Calculations on CdNa2OF2 [P4/nmm, No. 129] with G0W0 from HSE06 yield a least direct gap by G0W0 from HSE06 of 4.63 eV and an excess of the least direct gap over the band gap by G0W0 from HSE06 of 1.77 eV.